Simulation summary

Formula, Space group, System, Method, Remark, Result
β-Y2Si2O7, -, "Sb_Si center, sublattice concentration 1/6", vdW-DF-C09, doubtful: it includes the strain energy of another functional's geometry, ΔE_sub 6.75 eV
CuBiOTe, No. 129, -, r2SCAN, doubtful: the gap is so narrow that the bands may be crossed or inverted, "calculated direct gap E_g,dir 0.338 eV"
W3MoSe8, No. 6, -, MACE-MPA-0 (machine-learned potential), doubtful: it includes the strain energy of another functional's geometry, enthalpy of formation -0.48 eV atom⁻¹
SrCoNiAs2, No. 119, "(100) surface, 8.1 Å thick film", SevenNet-l3i5 (machine-learned potential), -, surface energy γ 0.55 J/m2
PbF2, No. 92, "(001) surface, 6.0 Å thick film", PBEsol, -, electron affinity (EA) 2.08 eV
pyrite PdSe2, -, "(100) surface, 12.4 Å thick film", LDA, doubtful: it includes the strain energy of another functional's geometry, surface energy γ 0.51 J/m2
YLuSi2O7, No. 5, -, PBE, -, average distance d_avg from Lu to the 6 nearest atoms 2.247 Å; average distance d_avg from Y to the 6 nearest atoms 2.286 Å
WMoSe2Te2, P3m1, "neutral Te vacancy (next to 3 Mo), 24-atom cell", PBE0, "doubtful: the run may have ended in a false, metastable or unconverged electronic or spin state", calculated gap between the highest occupied and lowest unoccupied levels 0.000 eV; total magnetization of the cell 0.500 Bohr magnetons; maximum spin magnetic moment on a single atom 0.144 Bohr magnetons
PtNiSi2, No. 26, "(010) surface, 11.7 Å thick film", r2SCAN+SOC, doubtful: it includes the strain energy of another functional's geometry, surface energy γ 2.21 J/m2
SnGe2Si3N8, No. 6, -, PBEsol, -, enthalpy of mixing ΔH_mix from the Pm end members Sn3Si3N8 and Ge3Si3N8 32.53 meV per atom
WMoSi4, No. 65, "(010) surface, 11.7 Å thick film", r2SCAN+rVV10, doubtful: it includes the strain energy of another functional's geometry, surface energy γ 2.87 J/m2
Ti2CSn MAX phase, -, "Nb_Ti center, +1.6% biaxial strain in the (0001) plane (indexed on the ordered cell), 1 in 16", PBEsol, -, lattice parameter along the a axis 3.190 Å; length of lattice vector c 13.54 Å; mean dopant–neighbour distance over the 3 closest atoms 2.174 Å; relative change in volume per atom 0.168 %